Calculated properties

We ran DFT (r2SCAN) on interstitially incorporated Bi in amorphous Ru50Zr50 (relaxed from the largest voids, mean over sites) (remark: a learned potential made the glass) and found that its Bader charge of Bi (at the easiest hop's saddle) is -0.94 e, its Bader volume of Bi (at the easiest hop's saddle) is 28.6 Å³, its magnetic moment of Bi (at the easiest hop's saddle) is 0 μB and its distance from Bi to its nearest atom (at the easiest hop's saddle) is 2.72 Å. We ran DFT (r2SCAN) on bismuth replacing molybdenum (Bi_Mo) in MoP (P-6m2) and found that its Bader charge of Bi is 0.83 e, its magnetic moment of Bi is 0 μB, its relaxation volume is 17.4 Å³, its shortest Bi-P distance is 2.66 Å and its shortest Bi-Mo distance is 3.20 Å. When bismuth diffusion via vacancies in RuAl (Pm-3m) (on Ru's site, paired with a vacancy of Ru) is calculated with DFT (r2SCAN), the Bader charge of Bi (at the transition state) is -0.55 e, the magnetic moment of Bi (at the transition state) is 0 μB, the relaxation volume (at the transition state) is 15.2 Å³, the shortest Bi-Al distance (at the transition state) is 2.81 Å and the shortest Bi-Ru distance (at the transition state) is 2.86 Å. We ran DFT (r2SCAN) on interstitially incorporated Bi in amorphous Ti47N33O20 (relaxed from the largest voids, mean over sites) (remark: a learned potential made the glass) and found that its Bader charge of Bi (at the easiest hop's saddle) is -0.69 e, its Bader volume of Bi (at the easiest hop's saddle) is 29.9 Å³, its magnetic moment of Bi (at the easiest hop's saddle) is 0 μB and its distance from Bi to its nearest atom (at the easiest hop's saddle) is 2.57 Å. When bismuth diffusion via vacancies in IrAl (Pm-3m) (on Al's site, paired with a vacancy of Al) is calculated with DFT (r2SCAN), the Bader charge of Bi (at the transition state) is 0.70 e, the magnetic moment of Bi (at the transition state) is 0 μB, the relaxation volume (at the transition state) is 13.9 Å³, the shortest Bi-Ir distance (at the transition state) is 2.67 Å and the shortest Bi-Al distance (at the transition state) is 2.90 Å. When bismuth diffusion via vacancies in HfN (Fm-3m) (on Hf's site, paired with a vacancy of Hf) is calculated with DFT (r2SCAN), the Bader charge of Bi (at the transition state) is 0.54 e, the magnetic moment of Bi (at the transition state) is 0 μB, the relaxation volume (at the transition state) is 16.9 Å³, the shortest Bi-N distance (at the transition state) is 2.28 Å and the shortest Bi-Hf distance (at the transition state) is 2.70 Å. We ran DFT (r2SCAN) on an extra Bi atom in amorphous Zr41Si11N48 (relaxed from the largest voids, mean over sites) (remark: a learned potential made the glass) and found that its Bader charge of Bi (at the easiest hop's saddle) is -0.67 e, its Bader volume of Bi (at the easiest hop's saddle) is 31.0 Å³, its magnetic moment of Bi (at the easiest hop's saddle) is 0 μB and its distance from Bi to its nearest atom (at the easiest hop's saddle) is 2.66 Å. We ran DFT (r2SCAN) on Bi on W's site in WN (Pm-3m) and found that its Bader charge of Bi is 1.11 e, its magnetic moment of Bi is 0 μB, its relaxation volume is 10.1 Å³, its shortest Bi-N distance is 2.26 Å and its shortest Bi-W distance is 2.94 Å.